compound, space group, system, functional, remark, result
a-Ga-Zn-O (cation ratio Ga:Zn = 2:1), -, "Zn atom (bonded to 4 O at 1.87 to 1.99 Å), defect-free quenched configuration #8", r2SCAN with semicore states, "such values missed their lab check; a learned potential made the glass; the sign means little, as η is near 1", ⁶⁷Zn NMR quadrupolar coupling parameter C_Q -21.1 MHz
Ni3Si, Pm-3m, "Mg migration by the vacancy mechanism, on Ni's site, paired with a vacancy of Ni", optB86b-vdW on r2SCAN geometries, not checked against measurements; an upper bound; activation energies built on it missed their lab check, "migration energy for three-dimensional diffusion 1.10 eV; maximum saddle-point energy of the dopant-moving jumps, with the lowest dopant–vacancy pair as zero 0.31 eV"
one Ga atom on free-standing pristine monolayer 1T-SnS2, -, -, HSE06+rVV10 on r2SCAN+rVV10 geometries, the same calculation in r2SCAN+rVV10 missed its lab check; a lower state that displaces an atom of the sheet isn't counted, "E_ads at the most favorable site, referenced to the isolated atom, positive for binding 2.21 eV"
8-formula-unit SrTiO3 perovskite supercell with 2 Na substituted for Sr and 2 Ta for Ti, -, "one SQS model, zero stress, Cm phase, pseudocubic setting a ≤ b ≤ c, monodomain state at 0 K, mechanically clamped", r2SCAN+rVV10 with PBEsol's Born charges and ε∞, "this method missed its lab check; a very soft mode makes the permittivity uncertain along one axis; the cell is polar, so this may be a frozen ferroelectric's response; its force constants are noisier than usual; omits the quantum motion that keeps real SrTiO3 non-polar", static relative permittivity εr (lowest principal value) 60.5; intermediate principal value of the static permittivity tensor 81.9; maximum static dielectric eigenvalue ε_max 129
α-cristobalite SiO2(101) with 4.9 OCH3 per nm², -, "In atom (in C2H6In; bonded to 2 C, and to O of the surface) of reacted InMe3 (split into C2H6In (on O) and C2H6 (with CH3 from the slab, with no bond to the surface)), coverage 0.61 per nm²", HSE06 ΔSCF on r2SCAN+rVV10 geometries, not checked against measurements; other products may be lower, ΔBE(In 3d5/2) vs. In bonded to 3 C in InMe3(g) -0.90 eV
"Mg/Sb co-substituted rutile TiO2 (2 Mg and 4 Sb per 12 f.u., each replacing one Ti)", -, "lowest arrangement found, stress-free, space group Pmmn, the ideal rutile cell's axes a ≤ b", PBEsol on r2SCAN+rVV10 geometries, not checked against measurements, average Born effective charge of Mg along the a axis 2.31 e; mean Mg BEC along b 2.31 e; average c-axis Born charge of magnesium 2.79 e; average Born effective charge of O along the a axis -2.42 e; mean O BEC along b -2.42 e; average c-axis Born charge of oxygen -2.58 e
"(1,3-cyclohexadiene)(cyclo[C(CH2)CHCHCHCH])Ir fragment on Ir(100)", -, "chd: 1,3-cyclohexadiene", rev-vdW-DF2, "an adsorbate's ring lies on the surface, and has nearly left its metal", "shortest iridium-iridium bond from adsorbate to surface 2.52 Å; nearest surface Ir distance from adsorbate C 2.13 Å; r_max(Ir–C), adsorbate-internal bonds 2.19 Å; largest C-C bond length inside the adsorbate 1.53 Å"
a-In-Ga-O (cation ratio In:Ga = 2:1), -, "O atom (bonded to 2 In and 2 Ga; 3.20 Å from the defect) at an O vacancy holding two H (charge 0; as two H on metals; the missing O was bonded to 2 In and 2 Ga; nearest metals In at 1.9 Å, Ga at 2.1 Å, In at 2.1 Å, Ga at 2.9 Å and Ga at 3.4 Å)", r²SCAN, such values missed their lab check; a learned potential made the glass; includes a lasting rearrangement of the glass, oxygen-17 quadrupolar coupling C_Q -2.93 MHz; EFG asymmetry parameter η 0.63